First-principles data

TiCo2Ga5 (space group I4/mmm) by r2SCAN meta-GGA -> B0 133 GPa